{"compound": "K2Sb2HfS6", "space_group": "P-3", "system": "neutral point defect S_i, 33-atom cell, from the pure elements", "method": "r2SCAN+SOC", "remark": "doubtful: it includes the strain energy of another functional's geometry", "formation energy [eV]": 1.03}
{"compound": "Sc3AlN4", "space_group": "R-3m", "system": "point defect Cd_Al, 1 in 4", "method": "DFT (r2SCAN)", "lattice constant a [Å]": 3.155, "lattice constant c [Å]": 30.57, "mean distance from the doped site to its 6 nearest neighbours [Å]": 2.288, "change in volume per atom [%]": 3.002}
{"compound": "HfZr2TiN4", "space_group": "P2/m", "system": "Cl substituting for N (next to 2 Hf, 1 Ti and 3 Zr), 1 in 16", "method": "DFT-PBEsol", "lattice constant a [Å]": 5.501, "lattice constant b [Å]": 3.191, "lattice constant c [Å]": 5.524, "mean distance from the doped site to its 6 nearest neighbours [Å]": 2.463, "change in volume per atom [%]": 3.083}
{"compound": "IrPtGeSi", "space_group": "P21/m", "method": "PET-OMat-S (machine-learned potential)", "remark": "without LO-TO splitting", "highest zone-center phonon frequency [cm⁻¹]": 397}
{"compound": "PtNiSi2", "space_group": "P4mm", "system": "(1 1 0) surface plane, 6.9 Å film", "method": "PET-OMat-S (machine-learned potential)", "surface energy [J/m²]": 0.73}
{"compound": "Li4RhH4", "space_group": "I4/m", "system": "Ir substituting for Rh, 1 in 4", "method": "DFT-PBEsol", "lattice constant a [Å]": 6.219, "lattice constant c [Å]": 4.042, "mean distance from the doped site to its 4 nearest neighbours [Å]": 1.698, "change in volume per atom [%]": 0.400}
{"compound": "β-SrSi2", "space_group": "I41/amd", "system": "point defect La_Sr, 1 in 10", "method": "DFT (r2SCAN)", "lattice constant a [Å]": 4.450, "lattice constant c [Å]": 13.76, "mean distance from the doped site to its 12 nearest neighbours [Å]": 3.278, "change in volume per atom [%]": -0.364}
{"compound": "FeNiB2", "space_group": "Amm2", "system": "(010) surface, 7.1 Å film", "method": "DFT-PBEsol", "surface energy [J/m²]": 3.33}
{"compound": "Sn3Ge5", "space_group": "Cm", "method": "PET-MAD-S 1.6 (machine-learned potential)", "formation energy [eV per atom]": 0.10}
{"compound": "ZnSiAs2", "space_group": "R3m", "method": "DFT (LDA)", "density of states within about 0.4 eV of the Fermi level [states/eV per atom]": 0.169}
{"compound": "InGaAlP3", "space_group": "P3m1", "system": "neutral point defect P_Al, 24-atom cell, from the pure elements", "method": "PBE+D3(BJ)", "remark": "doubtful: it includes the strain energy of another functional's geometry", "formation energy [eV]": 2.71}
{"compound": "In", "space_group": "I4/mmm", "system": "(0 0 1) surface plane, 18.0 Å film", "method": "DFT-PBEsol", "mean distance to the nearest neighbour [Å]": 3.278, "distance between the film's outermost nuclei [Å]": 15.82}
{"compound": "NiSb2", "space_group": "Pnnm", "system": "(001) surface, 7.8 Å film", "method": "r2SCAN+rVV10", "work function [eV]": 4.80}
{"compound": "Si-XII", "system": "point defect Ge_Si (site 2 of 2), 1 in 32", "method": "DFT (r2SCAN)", "remark": "doubtful", "substitution energy [eV]": 0.22}
{"compound": "Ta2VCN2", "space_group": "Amm2", "method": "MACE-MPA-0 (machine-learned potential)", "lowest optical phonon at the zone centre (negative if imaginary) [cm⁻¹]": 53.60}
{"compound": "Pb2MoWO8", "space_group": "I-4", "method": "DFT-PBEsol", "volume [Å³ per atom]": 14.6}
{"compound": "YAlO3", "space_group": "R-3c", "system": "(11-20) surface plane, 10.6 Å film", "method": "HSE06@PBE", "calculated smallest direct gap [eV]": 5.667}
{"compound": "FeB-type MnB", "space_group": "Pnma", "system": "(0 0 1) surface plane, 8.1 Å film", "method": "DFT-PBEsol", "surface energy [J/m²]": 3.69}
{"compound": "LiHg3", "system": "(0001) film, about 7 Å thick, with Au for the outermost Hg", "method": "DFT (r2SCAN)", "calculated band gap [eV]": 0.00}
{"compound": "Na6PbO5", "space_group": "I4mm", "system": "(100) surface, 11.7 Å film", "method": "DFT-PBE", "mean distance to the nearest neighbour [Å]": 2.223, "distance between the film's outermost nuclei [Å]": 11.53, "shortest distance between two atoms [Å]": 2.114}
{"compound": "parascandolaite (KMgF3)", "system": "neutral point defect V_Mg, 40-atom cell, from the pure elements", "method": "DFT-PBE", "remark": "doubtful: it includes the strain energy of another functional's geometry", "formation energy [eV]": 12.62}
{"compound": "rock-salt ZrN", "system": "(1 1 0) surface plane, 19.3 Å film", "method": "DFT (r2SCAN)", "density of states within about 0.2 eV of the Fermi level [states/eV per atom]": 0.376}
{"compound": "β-MgCl2", "space_group": "P-3m1", "system": "sheet, 4 layers", "method": "DFT (LDA)", "ionization potential [eV]": 8.19}
{"compound": "CrNbS2Se2", "space_group": "P2/m", "system": "two-dimensional crystal, 1 layer", "method": "rev-vdW-DF2", "density of states within about 0.2 eV of the Fermi level [states/eV per atom]": 0.451, "spin polarisation near the Fermi level [%]": 17.93, "largest spin moment on one atom [μB]": 2.390}
{"compound": "In3Te4", "space_group": "Fd-3m", "system": "neutral In vacancy (4-fold site), 28-atom cell", "method": "DFT-PBEsol", "remark": "doubtful", "density of states within about 0.4 eV of the Fermi level [states/eV per atom]": 0.173}
{"compound": "Y2BiO2", "space_group": "I4/mmm", "system": "neutral point defect V_Y, under -0.75% of biaxial strain in the (001) plane (on the ordered crystal's own axes), 25-atom cell, from the pure elements", "method": "DFT-PBEsol", "formation energy [eV]": 7.35}
{"compound": "Sc2AlN3", "space_group": "C2/m", "method": "MACE-MPA-0 (machine-learned potential)", "bulk modulus [GPa]": 219}
{"compound": "MgScB4", "space_group": "Pmmm", "system": "neutral point defect V_Mg, 24-atom cell, from the pure elements", "method": "DFT-PBE", "remark": "doubtful: it includes the strain energy of another functional's geometry", "formation energy [eV]": 2.45}
{"compound": "Zr2CN", "space_group": "R-3m", "system": "(11-20) surface plane, 6.5 Å film", "method": "DFT-PBEsol", "surface energy [J/m²]": 3.23}
{"compound": "ScCl3", "space_group": "R-3", "system": "point defect Zr_Sc, 25% Zr", "method": "DFT (LDA)", "remark": "doubtful", "calculated widest gap near the Fermi level [eV]": 3.305, "calculated gap between filled and empty levels [eV]": 0.000}
{"compound": "GeSiO4", "space_group": "Cmmm", "system": "(1 0 0) surface plane, 12.1 Å film", "method": "DFT (r2SCAN)", "surface energy [J/m²]": 1.35}
{"compound": "AlB2N3", "space_group": "Cc", "system": "(010) surface, 4.0 Å film", "method": "HSE06@PBE", "ionization potential [eV]": 6.76}